ωB97M-V/C-PCM//B3LYP-D4 run on the aqueous cleavage of the Si-O bond of Si(OH)2F-OSiH3 (a cluster model of SiO2) by H2F3⁻, 3 further explicit waters, etchant at 1 mol/L, associative path (remark: this method missed its lab check) finished: Gibbs free energy of activation ΔG‡ at 25 °C for the greatest climb from the reactants or any previously reached minimum = 41.3 kJ/mol, common logarithm of the transition-state theory (TST) rate per bond per second in 1 molar etchant at 25 °C = 5.6
PBE0-D3(BJ)/SMD//B3LYP-D4 run on Si–Ge bond cleavage in SiH2(GeH3)-GeH3 (SiGe cluster model) by HO2⁻ in aqueous solution with the anion's O–O bond left intact, 3 further explicit waters, etchant at 1 mol/L, associative path (remark: this method missed its lab check; ωB97M-V's barriers for Ge and SiGe are far above those from measured etch rates) finished: Gibbs free energy of activation ΔG‡ at 25 °C for the greatest climb from the reactants or any previously reached minimum = 48.2 kJ/mol, common logarithm of the transition-state theory (TST) rate per bond per second in 1 molar etchant at 25 °C = 4.3
DLPNO-CCSD(T)/CBS//B3LYP-D4 plus ωB97M-V/SMD solvation run on the aqueous cleavage of the In-P bond of In(OH)2(H2O)-PH2 (a cluster model of InP) by water, 2 further explicit waters, in pure water, hydrolysis (remark: this method missed its lab check; the metal has fewer neighbors than in many solids, so may react far more easily than its film; the metal may hold too few waters; ωB97M-V's barriers on metals are below measured ones) finished: Gibbs free energy of activation ΔG‡ at 25 °C for the greatest climb from the reactants or any previously reached minimum = 100.7 kJ/mol, base-10 logarithm of the per-bond Eyring rate (s⁻¹) in neat water at 25 °C = -4.8
ωB97M-V/C-PCM//B3LYP-D4 run on aqueous cleavage of the Hf-O bond of Hf(OH)3-OY(OH)2(H2O) (a cluster model of doped or mixed HfO2) by HF with H3O⁺, 3 further explicit waters, etchant at 1 mol/L, its parts already together, a path on which the metal first binds the new group (remark: this method missed its lab check; the metal has fewer neighbors than in many solids, so may react far more easily than its film; the metal may hold too few waters; ωB97M-V's barriers on metals are below measured ones; forms with a further bridge, which can be much lower, were left out) finished: Gibbs free energy of activation ΔG‡ at 25 °C for the greatest climb from the reactants or any previously reached minimum = 70.2 kJ/mol, log10 of the pseudo-first-order Eyring rate constant per bond in s⁻¹ at 25 °C and 1 mol/L preassociated etchant = 0.5
r²SCAN-D4/SMD//B3LYP-D4 run on the aqueous cleavage of the Si-O bond of Si(OSiH3)2(CH3)-OSiH3 (a cluster model of a low-k organosilicate) by water (helped by H2PO4⁻), 3 further explicit waters, etchant at 1 mol/L, associative path (remark: this method missed its lab check) finished: Gibbs free energy of activation ΔG‡ at 25 °C for the greatest climb from the reactants or any previously reached minimum = 84.1 kJ/mol, common logarithm of the transition-state theory (TST) rate per bond per second in 1 molar etchant at 25 °C = -1.9
PBE0-D3(BJ)/SMD//B3LYP-D4 run on cleavage of the Si–C bond in Si(OSiH3)3-CH3, a molecular model of low-k organosilicate glass, by aqueous HF, 3 further explicit waters, etchant at 1 mol/L, an alternative to the lowest path found, associative path (remark: this method missed its lab check) finished: Gibbs free energy of activation ΔG‡ at 25 °C for the greatest climb from the reactants or any previously reached minimum = 179.0 kJ/mol
PBE0-D3(BJ)/SMD//B3LYP-D4 run on wet-chemical Si-H bond oxidation by aqueous H2O2 in a Si(SiH3)F2-H cluster representing silicon, 3 further explicit waters, etchant at 1 mol/L, multistep oxidation (remark: this method missed its lab check) finished: Gibbs free energy of activation ΔG‡ at 25 °C for the greatest climb from the reactants or any previously reached minimum = 73.9 kJ/mol, common logarithm of the transition-state theory (TST) rate per bond per second in 1 molar etchant at 25 °C = -0.2
ωB97M-V/C-PCM//B3LYP-D4 run on the aqueous cleavage of the Si-O bond of Si(OSiH3)2(SiH3)-OSiH3 (a cluster model of silicon's native oxide) by water (helped by H3PO4), 3 further explicit waters, etchant at 1 mol/L, direct path with no adduct (remark: this method missed its lab check) finished: Gibbs free energy of activation ΔG‡ at 25 °C for the greatest climb from the reactants or any previously reached minimum = 103.9 kJ/mol, common logarithm of the transition-state theory (TST) rate per bond per second in 1 molar etchant at 25 °C = -5.4
ωB97M-V/C-PCM//B3LYP-D4 run on aqueous cleavage of the Si-O bond of Si(OH)3-OAl(OH)3⁻ (a cluster model of a silicate of Al) by acid hydrolysis with H3O⁺, 3 further explicit waters, etchant at 1 mol/L, associative path (remark: this method missed its lab check; the metal has fewer neighbors than in many solids, so may react far more easily than its film; the metal may hold too few waters; forms with a further bridge, which can be much lower, were left out) finished: Gibbs free energy of activation ΔG‡ at 25 °C for the greatest climb from the reactants or any previously reached minimum = 88.5 kJ/mol, common logarithm of the transition-state theory (TST) rate per bond per second in 1 molar etchant at 25 °C = -2.7
PBE0-D3(BJ)/SMD//B3LYP-D4 run on Si–Ge bond oxidation by peracetic acid in water (SiH2(OH)–Ge(GeH3)3 cluster model of SiGe), 3 further explicit waters, etchant at 1 mol/L, multistep oxidation (remark: this method missed its lab check; ωB97M-V's barriers for Ge and SiGe are far above those from measured etch rates) finished: Gibbs free energy of activation ΔG‡ at 25 °C for the greatest climb from the reactants or any previously reached minimum = 63.1 kJ/mol, common logarithm of the transition-state theory (TST) rate per bond per second in 1 molar etchant at 25 °C = 1.7
ωB97M-V/C-PCM//B3LYP-D4 run on attack of aqueous F⁻, accompanied by NH4⁺, on SiO2 (modeled by the SiF3-OSi(OH)3 cluster) with rupture of the Si–O bond, 3 further explicit waters, etchant at 1 mol/L, its parts already together, associative path (remark: this method missed its lab check) finished: Gibbs free energy of activation ΔG‡ at 25 °C for the greatest climb from the reactants or any previously reached minimum = 44.0 kJ/mol, log10 of the pseudo-first-order Eyring rate constant per bond in s⁻¹ at 25 °C and 1 mol/L preassociated etchant = 5.1
DLPNO-CCSD(T)/CBS//B3LYP-D4 plus ωB97M-V/SMD solvation run on HF-induced splitting of GeH2(SiH3)-SiH3 (SiGe model cluster) at its Ge–Si bond under aqueous conditions, 3 further explicit waters, etchant at 1 mol/L, direct path with no adduct (remark: this method missed its lab check; ωB97M-V's barriers for Ge and SiGe are far above those from measured etch rates) finished: Gibbs free energy of activation ΔG‡ at 25 °C for the greatest climb from the reactants or any previously reached minimum = 192.5 kJ/mol, common logarithm of the transition-state theory (TST) rate per bond per second in 1 molar etchant at 25 °C = -20.9
r²SCAN-D4/SMD//B3LYP-D4 run on F⁻ attack on a SiF3-SnH3 cluster representing SiGeSn with Si–Sn bond rupture in aqueous medium, 3 further explicit waters, etchant at 1 mol/L, an alternative to the lowest path found, associative path (remark: this method missed its lab check; rough, as a constrained structure stands in for a saddle) finished: Gibbs free energy of activation ΔG‡ at 25 °C for the greatest climb from the reactants or any previously reached minimum = 26.3 kJ/mol
LC-ωPBE-D3(BJ)/SMD//B3LYP-D4 run on the aqueous cleavage of the In-O bond of In(OH)F(H2O)-OIn(OH)2(H2O) (a cluster model of In2O3) by HF with H3O⁺, 3 further explicit waters, etchant at 1 mol/L, its parts already together, a path on which the metal first binds the new group (remark: this method missed its lab check; the metal has fewer neighbors than in many solids, so may react far more easily than its film; the metal may hold too few waters; ωB97M-V's barriers on metals are below measured ones; forms with a further bridge, which can be much lower, were left out) finished: Gibbs free energy of activation ΔG‡ at 25 °C for the greatest climb from the reactants or any previously reached minimum = 45.0 kJ/mol, log10 of the pseudo-first-order Eyring rate constant per bond in s⁻¹ at 25 °C and 1 mol/L preassociated etchant = 4.9
PBE0-D3(BJ)/SMD//B3LYP-D4 run on aqueous cleavage of the Si-O bond of SiF-O at a corner of the cage Si4O6, whose other corners bear H (a cluster model of SiO2) by HF2⁻, 3 further explicit waters, etchant at 1 mol/L, a second alternative to the lowest path found, associative path (remark: this method missed its lab check) finished: Gibbs free energy of activation ΔG‡ at 25 °C for the greatest climb from the reactants or any previously reached minimum = 37.7 kJ/mol
ωB97M-V/SMD//B3LYP-D4 run on splitting by F⁻, with water as the solvent, of the Ge–N bond in the Ge(OH)3-NH2 cluster used to model the oxidised surface of a nitride of germanium, 3 further explicit waters, etchant at 1 mol/L, associative path (remark: this method missed its lab check) finished: Gibbs free energy of activation ΔG‡ at 25 °C for the greatest climb from the reactants or any previously reached minimum = 38.4 kJ/mol, common logarithm of the transition-state theory (TST) rate per bond per second in 1 molar etchant at 25 °C = 6.1, log10 of the bimolecular Eyring rate constant per bond (L mol⁻¹ s⁻¹, 25 °C, dilute limit) = 6.1